DFT results

formula; space group; case; functional; frequency of the lowest Γ-point optical mode (negative values denote imaginary frequencies) [cm⁻¹]
NiGe₃S₄; Pmmm; -; MACE-MPA-0 (machine-learned potential); -136.3
NaGaAsH; P6₃mc; -; SevenNet-l3i5 (machine-learned potential); 36.16
beta-indium monoselenide; -; -1% uniaxial strain along [0001]; DFT-LDA; 22.76
Al6NAs5; R3; -; MACE-MPA-0 (machine-learned potential); 79.35
BeHg₃S₄; P4̄3m; -; vdW-DF2; 21.80
ordered Cd₀.₇₅Zn₀.₂₅S₀.₇₅Se₀.₂₅; R3m; -; PET-OMat-S (machine-learned potential); -61.46
Bi₂TaAsO₈; P2/c; -; SevenNet-l3i5+D3(BJ) (machine-learned potential); 43.25
CaAgZnSi2; I-4m2; -; HISS; 96.41